Calculated properties

Within r2SCAN+rVV10, the 180° domain wall on (010) in polar orthorhombic (Pca21) Hf0.944La0.028Ta0.028O2 (with the tetragonal pattern kept and the polar layers in register, one random arrangement of 216 sites) (remark: not checked against measurements; a layer may have turned towards the monoclinic phase) is found to have an E$_{DW}$ of 433 mJ/m².

Within r2SCAN on r2SCAN+rVV10 geometries, a 180° ferroelectric domain wall lying in the (10$\bar{1}$0) plane of wurtzite Al$_{0.667}$Ca$_{0.167}$Hf$_{0.167}$N (the zigzag inversion boundary IDB*, one random arrangement of 216 sites) (remark: not checked against measurements) is found to have an E$_{DW}$ of 135 mJ/m² and a mean ΔE$_{DW}$,mig (flat wall, single step) of 378 mJ/m².

the 180° domain wall on (21-30) in wurtzite CuI (an IDB* with a kink every 2½ cells, whose step moves those kinks) was studied in LDA on r2SCAN+rVV10 geometries (remark: not checked against measurements; the functionals may have ended in unlike forms of the wall; a lower form on the path isn't counted), where its E$_{DW}$ equals 18.2 mJ/m².

Within LDA on r2SCAN+rVV10 geometries, a 180° domain wall on the (010) plane of Pca2_1 Hf$_{0.875}$Zr$_{0.125}$O$_{2}$ (with the tetragonal pattern reversed and the polar layers in register, which is locally Pbca, one random arrangement of 168 sites) (remark: not checked against measurements) is found to have an E$_{DW}$ of -39 mJ/m² and a mean barrier to shift the flat wall by one step, oxygen-stays-in-tetrahedron path of 605 mJ/m².